BaNi4O8 (R-3m); LDA; electronic DOS in a window of about ±0.4 eV centered on the Fermi energy: 0.644 states/eV per atom; spin polarisation of the electronic states near the Fermi level: 38.10 %; largest single-site spin moment (m_max): 1.009 Bohr magnetons
TiPt4Se10 (P-3m1), Al substituting for Pt (site 1 of 2), 1 in 12; HSE06+D3(BJ); electronic DOS in a window of about ±0.4 eV centered on the Fermi energy: 0.143 states/eV per atom
CuTiHf (P4/mmm), Ta_Hf center, 1 in every 8 substituted; r2SCAN+D3(BJ)-ATM; electronic DOS in a window of about ±0.4 eV centered on the Fermi energy: 0.678 states/eV per atom
LaIr4B4 (P42/n), neutral H interstitial, 36-atom cell; r2SCAN+SOC; electronic DOS in a window of about ±0.4 eV centered on the Fermi energy: 0.292 states/eV per atom
ScPd14Ag (P4/mmm), neutral Pd vacancy (site 5 of 5), 32-atom cell; PBEsol; electronic DOS in a window of about ±0.4 eV centered on the Fermi energy: 1.212 states/eV per atom
ZnCu6Pt (P-6m2), Ag_Cu center (site 1 of 2), 1 in every 18 substituted; HSE06; electronic DOS in a window of about ±0.4 eV centered on the Fermi energy: 0.263 states/eV per atom
Cu4Y3SiGe3 (Imm2); r2SCAN; electronic DOS in a window of about ±0.4 eV centered on the Fermi energy: 0.220 states/eV per atom; energy of mixing ΔE_mix (reference states: Y3Cu4Si4 and Y3Cu4Ge4, both in space group Immm): 2.395 meV per atom
Ca2Ir3NiGe4 (C222), Sn substituting for Ge (site 1 of 3), 1 in 12; PBEsol; electronic DOS in a window of about ±0.4 eV centered on the Fermi energy: 0.548 states/eV per atom